rigid-ion Morse (force field) predicts that ordered Sr<sub>0.5</sub>Ca<sub>0.5</sub>TiO<sub>3</sub> [I-42m] (remark: doubtful: the cell and its end members may not have kept one structure) has an E<sub>mix</sub> (ref. SrTiO<sub>3</sub> and CaTiO<sub>3</sub>, both I4/mcm) of 12.34 meV atom⁻¹.